Computed values

When the platinum–mercury neutral-atom pair in isolation (ΔE = E_pair − ΣE_atom, lowest electronic state identified) is calculated with scalar-relativistic Hartree-Fock (remark: not checked against measurements), the interaction energy at a separation of 1 Å is 364.4 eV and the interaction energy at a separation of 1.1 Å is 235.2 eV. When oxygen-deficient ferroelectric o-phase HfO2 (Pca2_1), uncompensated, O-site vacancy fraction 1.56% ((111) film at 0% biaxial strain, Hf32O63 cell, lowest unconstrained path found for polarization reversal in 32 formula units) is calculated with LDA (remark: not checked against measurements; a path that begins at a vacancy wasn't tried), the ΔEsw (switching barrier) is 55.2 meV per formula unit. When wurtzite ZnO with Li on 8.33% of the cation sites and B on 8.33% of the cation sites (stress-free, one quasi-random Zn40Li4B4O48 cell) is calculated with r2SCAN+rVV10 (remark: not checked against measurements), the lattice parameter a is 3.190 angstrom and the c lattice parameter is 5.088 angstrom. We ran HSE06 on r2SCAN geometries on Si3Ge (P-4m2) doped with boron to 3.8×10²⁰ cm⁻³ (3.12% of the germanium sites) (ordered-alloy model without spin-orbit coupling, periodic arrangement of neutral dopant atoms, undoped bulk r2SCAN cell dimensions) (remark: not checked against measurements) and found that its hole Fermi energy measured down from the top of the valence band is 0.183 eV and its Fermi level position below the conduction band minimum is 1.073 eV.